Computed values

compound	space group	method	shear modulus [GPa]	Young's modulus [GPa]	Poisson ratio	density [g/cm³]	hydrostatic bulk modulus [GPa]	universal anisotropy index
TaNb2Rh	Ama2, #40	r²SCAN	102	266	0.30	11.4	222	0.62
Ca2PdCu3P4	P-4m2, #115	r²SCAN	38.5	103	0.34	5.17	104	0.30